DFT results

r2SCAN meta-GGA run on monoclinic Cd₅ZnO₆ (space group C2/m, monoclinic), B at an interstitial site finished: volume change on inserting one B atom = 27.0 Å³, Δμ_tot of the cell upon incorporation of a single B atom = 0.00 μB
r2SCAN meta-GGA run on YTa3N6 (space group P21/m), interstitial B finished: volume change on inserting one B atom = 11.3 Å³, Δμ_tot of the cell upon incorporation of a single B atom = 0.00 μB